Calculated properties

Crystal & Space group & Method & States at the Fermi level [per eV per atom] \\
\hline
Sr2Ir3InSn4 & P-4m2 & DFT (r2SCAN) & 0.60 \\